## ordered Ga₀.₅In₁.₅O₃ (space group Cm), +0.8% (001) biaxial strain
PET-OMAD-S (machine-learned potential) results
energy relative to the unstrained cell: 0.734 meV/atom
mean in-plane stress, positive in tension: 1.150 GPa

## InGa2AlAs4 (space group Cm), on the lattice of InGa2AlP4
PBE results
mean electron effective mass: 0.08 electron masses

## GeTiO3 (space group Amm2)
PBE results
formation energy: -2.17 eV per atom

## ordered W₀.₂₅Mo₀.₇₅Te₂ (space group Pmm2), uniaxial strain ε = -2% along [001]
rev-vdW-DF2 results
volume: 25.1 Å³ per atom

## cubic rubidium sulfide, -3% (001) biaxial strain
LDA results
remark: without LO-TO splitting
highest zone-center phonon frequency: 176 cm⁻¹

## titanium dioxide (space group Fd3̄m)
HSEsol results
calculated smallest direct gap: 4.844 eV
measured: TiO2 (anatase, I41/amd): smallest direct gap = 3.5 eV

## Au3Cu3Sn2 (space group Amm2), -1.5% uniaxial strain along [010]
PBEsol results
density of states within about 0.2 eV of the Fermi level: 0.266 states/eV per atom
energy relative to the unstrained cell: 0.626 meV/atom
uniaxial stress, positive in tension: -0.731 GPa

## Hf₃Se₅Te, atomically thin sheet, +2.4% equibiaxial in-plane strain
PW91 results
electron affinity: 4.92 eV

## Ge3HfO8 (space group C2/m)
PBEsol results
remark: doubtful: it includes the strain energy of another functional's geometry
formation energy: -2.14 eV per atom

## ordered Cd₀.₃₇₅Zn₀.₆₂₅S (space group P3m1), uniaxial strain ε = +2% along [11̄00]
r2SCAN results
calculated band gap: 1.69 eV

## CrGaO₃ (space group R32), +1.5% (0001) biaxial strain
PBEsol results
largest spin moment on one atom: 2.649 μB
energy relative to the unstrained cell: 4.892 meV/atom
mean in-plane stress, positive in tension: 5.664 GPa

## GaNbC2 (space group P63mc)
revTPSS results
hole mass (harmonic mean over directions): 0.753 m_e